## Ge dangling bond (Ge_3≡Ge•) with added F near the GeO2/Ge(001) interface, 1.5 angstroms inside the germanium from interface 2
DFT-HSE06 results
remark: one site in one model; shallow levels aren't counted; a lower structure may be missing
stable charge across the gap of Ge: 0.00 e

## NH2-decorated Ge dangling bond with three Ge back-bonds near the Al2O3/Ge(001) interface, depth 0.5 Å in the Ge, lower (001) face against Al2O3, interface 2
HISS results
remark: one site in one model; shallow levels aren't counted; a lower structure may be missing; its depth differs with its charge
stable charge across the gap of Ge: 0.00 e

## interstitial H atom near the interface of a HfO2 layer on Ge(001), 0.2 Å into the Ge from interface 1, the upper (001) face of Ge against HfO2, bonded to 1 O at charge +1, bonded to 1 O at charge -1
DFT-r2SCAN results
remark: one site in one model; shallow levels aren't counted; includes a wider rearrangement of the stack
stable charge across the gap of Ge: 1 e